First-principles data

| Crystal | Symmetry | Case | Theory | Remark | Result |
|---|---|---|---|---|---|
| amorphous SiO2 slab bearing 4.1 OH per square nanometer of surface | - | band of the N-C stretch of CH3 bonded to N (mixed with the skeletal bend at Hf bonded to three N and O; N-C stretch of CH2 bonded to C and N; the higher in wavenumber of 2 such; 2 modes per cell) at the reacting site before the step O-H* + O-Hf(NEtMe)3* → (O)2Hf(NEtMe)2* + HNEtMe (earlier: Hf(NEtMe)4 binds at O-H and loses NEtMe as HNEtMe), 1.5 nm² cell | r2SCAN+rVV10 | one small patch, and a learned potential made the glass | average length of the stretching bonds 1.463 Å; bond-projected interatomic force constant in Cartesian coordinates 18.6 eV/Å²; weight of the assigned motion in the band 19 % |
| Ru | P6_3/mmc | Cd replacing Ru at the I2 fault, (0001) plane, | RPBE on r2SCAN geometries | not checked against measurements; the reference site may not be converged | segregation energy at the site closest to the fault plane (negative = bound) -0.743 eV |
| added Ba atom in a-SiN:H (H content 20 at.%) | - | charge +2, mean over cells' lowest sites | DFT (r2SCAN) | this method missed its lab check; the glass is a bond-switching model; the guest binds to a flaw of the glass in some cells | separation of the barium atom from its closest neighbor 2.65 Å |
| bixbyite In2O3 | - | V_O-mediated S_O diffusion, path: the lowest for long-range travel, charge +2 | hybrid DFT (HSE06) | a rival form or path lies close; not checked against measurements | lowest principal value of the elastic dipole difference, saddle point minus orientation-averaged ground state (positive = expansive) 3.0 eV; intermediate principal component of the activation elastic dipole, saddle point minus orientation-averaged ground state (positive if it expands the crystal) 8.5 eV; largest eigenvalue of ΔPij = Pij(saddle) − ⟨Pij(ground state)⟩ averaged over orientations (positive for lattice expansion) 17.4 eV |